Computed values

Ta2Cr2AlC3 (P63/mmc) by DFT-LDA → electronic density of states near the Fermi level (within about 0.4 eV) 0.567 states/eV per atom, degree of spin polarisation around EF 3.10 %, largest local magnetic moment (spin contribution) 0.309 μB
hexagonal La₃TiSb₅ (P6₃/mcm, #193), uniaxially strained by -1% along [11-20] by DFT (r2SCAN) (remark: doubtful) → electronic density of states near the Fermi level (within about 0.4 eV) 0.379 states/eV per atom
orthorhombic Ti₆RhCu (Cmmm, #65) by vdW-DF3-opt2 → electronic density of states near the Fermi level (within about 0.4 eV) 1.138 states/eV per atom
tetragonal FePd₂Au (P4/mmm, #123), 120-degree spiral spin configuration by AM05 → electronic density of states near the Fermi level (within about 0.4 eV) 0.818 states/eV per atom, largest local magnetic moment (spin contribution) 3.079 μB, ΔE vs. the FM-start solution 86.45 meV per Fe atom
trigonal InSb₄Te₇ (P-3m1, #164), ε_biax = +0.8% in the (0001) plane by rev-vdW-DF2 → electronic density of states near the Fermi level (within about 0.4 eV) 0.281 states/eV per atom, strain energy Es 0.799 meV/atom, avg. in-plane stress (+ = tension) 0.414 GPa
Fe2Ru9Cu (P4/mmm), +1.5% biaxial strain in the (001) plane by v2-sregTM → electronic density of states near the Fermi level (within about 0.4 eV) 1.111 states/eV per atom, degree of spin polarisation around EF -0.73 %, largest local magnetic moment (spin contribution) 1.833 μB
tetragonal Pt₄AuNi₅ (P4/mmm, #123), FM spin arrangement by rMS-RPBEl → electronic density of states near the Fermi level (within about 0.4 eV) 1.099 states/eV per atom, degree of spin polarisation around EF -45.62 %, largest local magnetic moment (spin contribution) 0.872 μB
monoclinic Y₃Sc₂SiTe₅ (C2/m, #12) by HSEsol+SOC → electronic density of states near the Fermi level (within about 0.4 eV) 0.253 states/eV per atom
triclinic ordered Sr₀.₂₅Ca₁.₇₅Ni (P1, #1), ε_biax = +1.5% in the (100) plane by HSE12s → electronic density of states near the Fermi level (within about 0.4 eV) 0.593 states/eV per atom
Ca2MgTl4Al2 (P-1), P-1 order with 67% unlike pairs by DFT (PBEsol) → electronic density of states near the Fermi level (within about 0.4 eV) 0.406 states/eV per atom, relative energy E_rel (reference: C2/m ordering) 13.75 meV/atom
tetragonal Ag₁₂Bi₃Sn (P4/mmm, #123) by vdW-DF → electronic density of states near the Fermi level (within about 0.4 eV) 0.349 states/eV per atom
monoclinic BiInSb₂Te₆ (C2, #5), C2-ordered, unlike-pair fraction 54% by DFT-LDA → electronic density of states near the Fermi level (within about 0.4 eV) 0.447 states/eV per atom
triclinic CrPt₄ (P-1, #2) by PBEsol+SOC → electronic density of states near the Fermi level (within about 0.4 eV) 1.169 states/eV per atom, largest local magnetic moment (spin contribution) 2.289 μB, maximum magnitude of the site-projected orbital moment 0.124 μB
cubic Pd₃In₇ (Im-3m, #229) by rev-vdW-DF2 (remark: doubtful) → electronic density of states near the Fermi level (within about 0.4 eV) 0.296 states/eV per atom
triclinic C₁₂H₁₂Br₄CuN₂ (P-1, #2) by r2SCAN+D3(BJ)-ATM (remark: doubtful: a missing or small moment may come from starting with too little spin, or none) → electronic density of states near the Fermi level (within about 0.4 eV) 0.087 states/eV per atom
monoclinic La₄ZnCd₂HgSi₄ (C2, #5), at 6 GPa by hybrid DFT (HSE06) → electronic density of states near the Fermi level (within about 0.4 eV) 0.458 states/eV per atom
monoclinic Fe₂CoMn₃ (P2/m, #10), at 12 GPa by v2-sregTM → electronic density of states near the Fermi level (within about 0.4 eV) 1.069 states/eV per atom, largest local magnetic moment (spin contribution) 1.361 μB
gamma-Cu₉In₄, at 2.5 GPa by MN12-SX → electronic density of states near the Fermi level (within about 0.4 eV) 0.144 states/eV per atom
tetragonal SrCuBr₄ (I4/mcm, #140) by DFT-LDA → electronic density of states near the Fermi level (within about 0.4 eV) 0.521 states/eV per atom, largest local magnetic moment (spin contribution) 0.000 μB
W3ZrS8 (P-6m2) by BEEF-vdW → electronic density of states near the Fermi level (within about 0.4 eV) 0.145 states/eV per atom
MnFe2PdNi2 (Pmmm), at 4.5 GPa by DFT (r2SCAN) → electronic density of states near the Fermi level (within about 0.4 eV) 0.613 states/eV per atom, largest local magnetic moment (spin contribution) 3.487 μB
HfTiZr2Pt2Si6 (Cm), on the lattice of HfTiZr2Ni2Si6 by r2SCAN-L → electronic density of states near the Fermi level (within about 0.4 eV) 0.574 states/eV per atom
rhombohedral CaRuPb₂O₆ (R-3, #148), R-3-ordered, unlike-pair fraction 50% by DFT (PBEsol) → electronic density of states near the Fermi level (within about 0.4 eV) 0.384 states/eV per atom, degree of spin polarisation around EF 21.17 %, largest local magnetic moment (spin contribution) 1.108 μB, relative energy taking the R-3 atomic ordering with 57% unlike-species pairs as zero 64.93 meV/atom
triclinic Ni₈PdAuSn₂ (P-1, #2), at 5 GPa by SOGGA → electronic density of states near the Fermi level (within about 0.4 eV) 1.242 states/eV per atom
HfNbSnS6 (P312) by HSE06+D3(BJ) → electronic density of states near the Fermi level (within about 0.4 eV) 0.179 states/eV per atom
orthorhombic La₄Bi₃Te (Cmmm, #65) by hybrid DFT (HSE06) → electronic density of states near the Fermi level (within about 0.4 eV) 0.271 states/eV per atom
rhombohedral In₆AlN₃As₄ (R3m, #160) by DFT (PBEsol) → electronic density of states near the Fermi level (within about 0.4 eV) 0.339 states/eV per atom
orthorhombic Ti₆Nb₃FeRu₂ (Cmmm, #65) by DFT (r2SCAN) (remark: doubtful: a missing or small moment may come from starting with too little spin, or none) → electronic density of states near the Fermi level (within about 0.4 eV) 0.794 states/eV per atom
V4Pd5Pt3 (C2), +3% biaxial strain in the (001) plane by DFT (PBEsol) → electronic density of states near the Fermi level (within about 0.4 eV) 0.839 states/eV per atom, strain energy Es 21.84 meV/atom, avg. in-plane stress (+ = tension) 7.831 GPa
TaNb2Mn3 (I4/mmm), I4/mmm order with 56% unlike pairs by MS-PBEl → electronic density of states near the Fermi level (within about 0.4 eV) 0.324 states/eV per atom
orthorhombic CrAl₂ (Pnma, #62), without spin polarization by DFT (PBEsol) → electronic density of states near the Fermi level (within about 0.4 eV) 0.937 states/eV per atom, energy difference ΔE relative to the ferromagnetically initialised solution 132.8 meV per Cr atom
orthorhombic TiNiPb (Cmcm, #63) by DFT (r2SCAN) (remark: doubtful: the average over energy may be far from the value at the Fermi level itself, and can even change the other way) → electronic density of states near the Fermi level (within about 0.4 eV) 0.794 states/eV per atom